indium gallium oxide (amorphous, 1 In per 5 Ga), O atom (bonded to 1 In and 2 Ga; 3.64 Å from the defect) at interstitial H (charge -1; as a hydroxyl; nearest metals Ga at 2.4 Å, In at 2.6 Å, Ga at 2.6 Å, Ga at 2.9 Å and In at 3.2 Å) by HSE06 on r²SCAN geometries (remark: such values missed their lab check; a learned potential made the glass; metals trap two of the electrons, and in HSE06 such forms are almost never as stable as charge +1; includes a lasting rearrangement of the glass) => nuclear quadrupole coupling constant C_Q of ¹⁷O 5.80 MHz
the reaction Ni(cyclo[CCHCHCHCH])(CH2CHCH2)* → Ni(CH2CHCH2)* + cyclo[CCHCHCHCH]* on Al/Ni-terminated NiAl(110) by harmonic transition-state theory on optB88-vdW//rev-vdW-DF2 (remark: the same calculation in rev-vdW-DF2 missed its lab check on barriers; an adsorbate's ring lies on the surface, and has nearly left its metal) => decadic logarithm of the forward rate coefficient in s⁻¹ at 200 °C 7.2, decadic logarithm of the forward rate coefficient in s⁻¹ at 300 °C 8.3, decadic logarithm of the forward rate coefficient in s⁻¹ at 400 °C 9.1
(100) surface of TiN, initially bare, with 8.4 hydrogen atoms added per square nanometer, recoil ejection of TiH from the surface, single trajectory, 8.8 eV kick to the whole TiH group along the outward normal (4 Ti-N and 1 Ti-H surface bonds, Ti 2.78 Å below the topmost atom), 0.71 nm² surface cell at 0 K by r²SCAN molecular dynamics => TiH displacement along the outward normal at t = 8.8 fs 0.510 Å, TiH displacement along the outward normal at t = 19.1 fs 1.05 Å, TiH displacement along the outward normal at t = 29.49 fs 1.52 Å, TiH displacement along the outward normal at t = 42.99 fs 2.02 Å, TiH displacement along the outward normal at t = 60.99 fs 2.54 Å, TiH displacement along the outward normal at t = 81.99 fs 3.02 Å
In-Ga-Zn oxide (amorphous, 2:1:3 metal atomic ratio), O atom (bonded to 3 In and 1 Zn; 3.09 Å from the defect) at an O vacancy holding two H (charge 0; as two H on metals; the missing O was bonded to 2 In and 2 Zn; nearest metals In at 2.2 Å, In at 2.2 Å, Zn at 2.4 Å, Zn at 3.1 Å and Zn at 3.1 Å) by DFT-r2SCAN (remark: not checked against measurements; a learned potential made the glass; with the core hole its sign may differ) => O 1s binding energy shift in the initial-state approximation, relative to the O mean in the pristine film -0.06 eV, initial-state ΔBE(O 1s) vs. the same atom without the defect -0.02 eV
ZrN (space group Fm-3m), Br trapped at a vacancy of Zr, Br next to 6 N and 4 Zr by DFT-r2SCAN (remark: not checked against measurements; the small cell strains the interstitial, raising its energy) => binding energy of interstitial bromine to the vacancy excluding ZPE (positive for attraction) 4.54 eV, binding energy E_b between the vacancy and the Br interstitial (zero-point vibrations included, positive if binding is favourable) 4.56 eV
zinc blende Si0.5Ge0.5, Sb–F defect pair (Sb_Si–F_i), an ordered alloy, charge 0, Cs symmetry, local vibrational mode: the 4th highest of 5 found about its light atoms, in a phonon gap by DFT-r2SCAN (remark: the defect has a further local mode, which wasn't calculated) => mode kinetic energy fraction on the defect F 0.49, kinetic energy fraction of the mode localized on a Si neighbor at 1.84 Å from the defect F 0.16, modal KE fraction (nearby Ge, higher value of 2) 0.11, fraction of the mode's kinetic energy on a nearby Ge atom (smaller contribution of 2 such atoms) 0.09, angular deviation from ⟨100⟩ of the motion of the fluorine atom in the defect 11 °
hydroxylated monoclinic HfO2(001), with 7.6 bridging OH per nm², gain peak (mostly the O-H stretch of hydrogen-bonded OH bonded to two Hf; the higher in wavenumber of 2 such) in the infrared difference spectrum (after less before, reacting groups only, field normal to the surface, 20 cm-1 line width) of the step O-H* + O-HfCl3* → (O)2HfCl2* + HCl (earlier: HfCl4 binds at O-H and loses Cl as HCl; one surface proton had also moved), 1.1 nm² cell by r²SCAN+rVV10 (remark: not checked against measurements; the product may have lower forms) => IR intensity gained per cell (single-line equivalent at equal height) 3.2 km/mol
In-Ga-Zn oxide (amorphous, 1:4:1 metal atomic ratio), Ga atom (bonded to 5 O at 1.89 to 1.99 Å), pristine, quenched model 3 by LAK on r²SCAN geometries (remark: such values missed their lab check; a learned potential made the glass) => nuclear quadrupole coupling constant C_Q of ⁷¹Ga 24.6 MHz
the aqueous cleavage of the Ge-Si bond of Ge(SiH3)(OH)2-SiH3 (a cluster model of SiGe) by water, 6 further explicit waters, in pure water, direct path with no adduct by r²SCAN-D4/SMD//B3LYP-D4 (remark: this method missed its lab check; ωB97M-V's barriers for Ge and SiGe are far above those from measured etch rates) => free energy of activation ΔG_act (25 °C, max. rise from reactants or any prior minimum) 138.7 kJ mol⁻¹, per-bond log10 TST rate (rate in s⁻¹) in water alone at T = 25 °C -11.5
wurtzite GaN with Mg on 16.7% of the cation sites and Hf on 16.7% of the cation sites, (0001) film at 0% biaxial strain, one quasi-random Ga32Mg8Hf8N48 cell, lowest unconstrained path found for polarization reversal in 48 formula units by HSE06 on r²SCAN+rVV10 geometries => calculated band-gap energy (at the transition state) 2.9 eV
1,3-cyclohexadiene on CO-precovered Mo(110), 10.7 CO per nm², 1.12 nm² cell, chd: 1,3-cyclohexadiene by optB88-vdW//rev-vdW-DF2 (remark: the same calculation in rev-vdW-DF2 missed its lab check on clean surfaces) => adsorption energy E_ads (negative = bound) -0.71 eV
indium gallium oxide (amorphous, 2 In per 1 Ga), O atom (bonded to 3 In and 1 Ga; 2.97 Å from the defect) at interstitial H (charge -1; as a hydroxyl; nearest metals Ga at 2.6 Å, In at 2.7 Å, In at 2.7 Å, In at 2.8 Å and Ga at 3.0 Å) by HSE06 on r²SCAN geometries (remark: such values missed their lab check; a learned potential made the glass; it may ionize in a larger cell; metals trap two of the electrons, and in HSE06 such forms are almost never as stable as charge +1) => nuclear quadrupole coupling constant C_Q of ¹⁷O -2.98 MHz